Simulation summary

Q: What does r2SCAN on r2SCAN+rVV10 geometries give for an O-site vacancy at the (010)-plane 180° domain wall in Pca2₁ orthorhombic HfO2 (with the tetragonal pattern kept and the polar layers in register, at -1% biaxial strain across the polar axis, charge +2, defect at (0.25, 0.75, 0.25) of the non-polar parent's cell, 3-fold O site, one defect per 53 Å² of wall, wall moving with oxygen staying in its cation tetrahedron) (remark: not checked against measurements)?
A: The ΔE‡ for motion of the undefected domain wall, same area of wall is 0.235 eV.

Q: What does r2SCAN+rVV10 give for Al substituting for Hf paired with an O vacancy at the 180° domain wall on (100) in polar orthorhombic (Pca2₁) HfO2 (with the tetragonal pattern reversed and the polar layers in register, charge +1, defect at (0, 0, 0) and (0.25, -0.25, 0.25) of the non-polar parent's cell, 3-fold O site, one defect per 51 Å² of wall, wall moving with oxygen crossing the cation plane) (remark: not checked against measurements)?
A: The ΔE‡ for motion of the undefected domain wall, same area of wall is 0.097 eV.

Task: estimate the HSE06 on r2SCAN+rVV10 geometries result for Ge substituting for Zr at the 180° domain wall on (010) in ferroelectric orthorhombic (Pca2_1) ZrO2 (tetragonal mode preserved across the wall, polar layers in registry, charge state 0, defect at (0, 0, 0) in the nonpolar parent cell, one defect per 54 Å² of wall, wall motion with O remaining inside its cation tetrahedron) (remark: not checked against measurements).
Answer: ΔE‡ for motion of the undefected domain wall, same area of wall 0.041 eV

Q: What does LDA on r2SCAN+rVV10 geometries give for Ti in place of Al at the 180° domain wall on (21-30) in wurtzite AlN (an IDB* with a kink every 2½ cells, whose step moves those kinks, charge +1, one defect per 82 Å² of wall) (remark: not checked against measurements)?
A: The ΔE‡ for motion of the undefected domain wall, same area of wall is 0.976 eV.

Task: estimate the r2SCAN+rVV10 result for Zn substituting for Li at a (11-20)-oriented 180° domain wall in R3c LiNbO3 (for the Y wall, with a charge-+1 defect at (0.25, 0.25, 0.25) in rhombohedral coordinates of the non-polar parent and a wall defect density of 1 per 82 Å²) (remark: not checked against measurements).
Answer: ΔE‡ for motion of the undefected domain wall, same area of wall 0.212 eV

Task: estimate the r2SCAN+rVV10 result for La substituting for Hf paired with an O vacancy at the 180° domain wall on (010) in polar orthorhombic (Pca2₁) HfO2 (same tetragonal distortion in both domains, no polar-layer offset, q = +1, complex at nonpolar parent coordinates (0, 0, 0) and (-0.25, -0.25, 0.25), 3-coordinate O site, 53 Å² of DW per complex, DW motion without O leaving its cation tetrahedron) (remark: not checked against measurements).
Answer: ΔE‡ for motion of the undefected domain wall, same area of wall 0.264 eV

Q: What does PBEsol on r2SCAN+rVV10 geometries give for an O vacancy at the 180° domain wall on (11-20) in wurtzite ZnO (armchair domain wall, defect charge +2, wall area per defect 116 Å², moving as a flat plane) (remark: not checked against measurements)?
A: The ΔE‡ for motion of the undefected domain wall, same area of wall is 0.956 eV.

Q: What does r2SCAN on r2SCAN+rVV10 geometries give for Fe in place of Ti paired with a vacancy of O at the head-to-tail 90° domain wall on (101) in tetragonal PbTiO3 (charge +1, defect at (0.5, 0.5, 0.5) and (1, 0.5, 0.5) of the non-polar parent's cell, one defect per 89 Å² of wall) (remark: not checked against measurements; a lower bound)?
A: The ΔE‡ for motion of the undefected domain wall, same area of wall is 0.047 eV.

Task: estimate the r2SCAN on r2SCAN+rVV10 geometries result for an O-site vacancy at the (100)-plane 180° domain wall in Pca2₁ orthorhombic ZrO2 (with the tetragonal pattern reversed and the polar layers in register, charge 0, defect at (0.25, 0.75, 0.25) of the non-polar parent's cell, 3-fold O site, one defect per 51 Å² of wall, wall moving with oxygen crossing the cation plane) (remark: not checked against measurements).
Answer: ΔE‡ for motion of the undefected domain wall, same area of wall 0.071 eV

Q: What does LDA on r2SCAN+rVV10 geometries give for Hf dopant on the Al sublattice at the (10-10)-plane 180° domain wall in wurtzite AlN (zigzag inversion domain boundary (IDB*), charge state q = +1, one defect per 185 Å² of wall, planar wall motion) (remark: not checked against measurements)?
A: The ΔE‡ for motion of the undefected domain wall, same area of wall is 5.791 eV.

Task: estimate the HSE06 on r2SCAN+rVV10 geometries result for La substituting for Zr at the 180° domain wall on (100) in ferroelectric orthorhombic (Pca2_1) ZrO2 (tetragonal mode preserved across the wall, polar layers in registry, charge state -1, defect at (0, 0, 0) in the nonpolar parent cell, one defect per 51 Å² of wall, wall motion with O remaining inside its cation tetrahedron) (remark: not checked against measurements; depends on the cell's width).
Answer: ΔE‡ for motion of the undefected domain wall, same area of wall 0.210 eV

Q: What does r2SCAN+rVV10 give for an Al vacancy at the 180° domain wall on (10-10) in wurtzite AlN (zigzag inversion domain boundary (IDB*), charge state q = -3, one defect per 185 Å² of wall, planar wall motion) (remark: not checked against measurements)?
A: The ΔE‡ for motion of the undefected domain wall, same area of wall is 6.034 eV.